Simulation summary

| Formula | Symmetry | System | Method | Remark | Result |
|---|---|---|---|---|---|
| Nb2Pt | I4/mcm, No. 140 | biaxial ε∥ = +1.6%, (001) plane | DFT (r2SCAN) | - | cell parameter a 6.493 Å; c-axis length 5.158 Å; density 11.63 g/cm3; mean nearest-neighbor separation 2.712 Å; shortest Nb nearest-neighbour distance 2.778 Å; longest center-to-vertex distance in the Nb coordination polyhedron 2.822 Å |
| Cs4Cu3AgPo4 | I-42m | - | DFT (r2SCAN) | doubtful: the cell and its end members may not have kept one structure | ΔE_mix vs. P4/nmm CsAgPo and P4/nmm CsCuPo 6.553 meV per atom |
| Rb2AgBi | Cmcm, No. 63 | - | DFT (PBEsol) | - | bulk modulus B0 15 GPa |
| TiPtZn | Cmcm, No. 63 | - | rMS-RPBEl | - | heat of formation -0.76 eV atom⁻¹ |